[DFT (PBEsol)] TiWN2 (R-3m), at 8 GPa: lattice constant a = 2.958 Å, lattice constant c = 14.92 Å, density = 11.45 g/cm³, mean distance to the nearest neighbour = 2.095 Å, shortest distance from Ti to its first shell of neighbours = 2.078 Å, longest distance from Ti to its first shell of neighbours = 2.078 Å
[DFT (PBE)] Cs₂PtAuF₆ (Fm-3m, cubic): lattice constant a = 9.210 Å, density = 6.563 g/cm³, mean distance to the nearest neighbour = 2.351 Å
[DFT (PBEsol)] ordered Cd₀.₅Zn₀.₅O (Pmc2₁, orthorhombic), +1.5% (010) biaxial strain: lattice constant a = 3.431 Å, lattice constant b = 5.874 Å, lattice constant c = 5.574 Å, density = 6.203 g/cm³, mean distance to the nearest neighbour = 2.033 Å, shortest distance from Cd to its first shell of neighbours = 2.189 Å
[DFT (PBEsol)] Sc3InAl2N6 (P3m1), at 2 GPa: lattice constant a = 3.082 Å, lattice constant c = 15.10 Å, density = 5.181 g/cm³, mean distance to the nearest neighbour = 2.160 Å, shortest distance from Sc to its first shell of neighbours = 2.182 Å, longest distance from Sc to its first shell of neighbours = 2.207 Å
[DFT (PBE)] VNbO₄ (P-4m2, tetragonal): lattice constant a = 3.454 Å, lattice constant c = 5.162 Å, density = 5.605 g/cm³, mean distance to the nearest neighbour = 1.971 Å
[DFT (PBEsol)] HfW2Mo3N6 (P-3m1), +1.5% biaxial strain in the (11-20) plane: lattice constant a = 2.885 Å, lattice constant c = 17.41 Å, density = 12.31 g/cm³, mean distance to the nearest neighbour = 2.182 Å, shortest distance from N to its first shell of neighbours = 2.166 Å, longest distance from N to its first shell of neighbours = 2.271 Å
[DFT (PBEsol)] MoCrC₂ (P6₃/mmc, hexagonal): lattice constant a = 2.796 Å, lattice constant c = 10.87 Å, density = 7.761 g/cm³, mean distance to the nearest neighbour = 2.075 Å, shortest distance from C to its first shell of neighbours = 2.038 Å, longest distance from C to its first shell of neighbours = 2.186 Å
[r2SCAN meta-GGA] Li2BiSbS4 (Pmma): lattice constant a = 5.556 Å, lattice constant b = 5.352 Å, lattice constant c = 11.15 Å, density = 4.737 g/cm³, mean distance to the nearest neighbour = 2.675 Å, shortest distance from S to its first shell of neighbours = 2.672 Å
[DFT (PBEsol)] ordered In₀.₄Ga₀.₄Al₀.₂P (Cm, monoclinic), +2% (010) biaxial strain: lattice constant a = 13.44 Å, lattice constant b = 3.920 Å, lattice constant c = 9.920 Å, density = 4.022 g/cm³, mean distance to the nearest neighbour = 2.417 Å, shortest distance from P to its first shell of neighbours = 2.372 Å
[r2SCAN meta-GGA] NbTi₃Si₄ (Pmmm, orthorhombic): lattice constant a = 3.580 Å, lattice constant b = 3.795 Å, lattice constant c = 8.688 Å, density = 4.907 g/cm³, mean distance to the nearest neighbour = 2.609 Å
[DFT (PBE)] Cd₂ZnTe₃ (I-4m2, tetragonal): lattice constant a = 4.557 Å, lattice constant c = 19.41 Å, density = 5.543 g/cm³, mean distance to the nearest neighbour = 2.772 Å, shortest distance from Zn to its first shell of neighbours = 2.704 Å, longest distance from Zn to its first shell of neighbours = 2.704 Å
[DFT (PBE)] HfZr5N6 (P-6m2), -1.2% biaxial strain in the (11-20) plane: lattice constant a = 3.162 Å, lattice constant c = 16.27 Å, density = 8.391 g/cm³, mean distance to the nearest neighbour = 2.262 Å, shortest distance from N to its first shell of neighbours = 2.248 Å, longest distance from N to its first shell of neighbours = 2.299 Å
[DFT (PBE)] Mg₃Mn₁₈Sn₇ (R3, rhombohedral): lattice constant a = 11.53 Å, lattice constant c = 11.43 Å
[DFT (PBE)] GaAl₆As₆Sb (R3m, rhombohedral): lattice constant a = 4.106 Å, lattice constant c = 70.42 Å, density = 3.891 g/cm³, mean distance to the nearest neighbour = 2.494 Å
[DFT (PBEsol)] Si5C4Ge (R3m), at 7.5 GPa: lattice constant a = 3.009 Å, lattice constant c = 43.74 Å, density = 3.792 g/cm³, mean distance to the nearest neighbour = 1.910 Å, shortest distance from C to its first shell of neighbours = 1.844 Å, longest distance from C to its first shell of neighbours = 1.887 Å
[DFT (PBEsol)] PbAl₂ZrO₆ (P4/mmm, tetragonal), at 16 GPa: lattice constant a = 3.616 Å, lattice constant c = 7.291 Å, density = 7.811 g/cm³, mean distance to the nearest neighbour = 1.949 Å, shortest distance from Pb to its first shell of neighbours = 2.557 Å, longest distance from Pb to its first shell of neighbours = 2.750 Å